{"compound": "HfZr2SiO8", "space_group": "I-42m", "system": "at 20 GPa", "method": "PBEsol", "static relative permittivity": 20}
{"compound": "β-AgAlO₂", "system": "-2.4% (001) biaxial strain", "method": "PBEsol", "remark": "doubtful", "static relative permittivity": 10}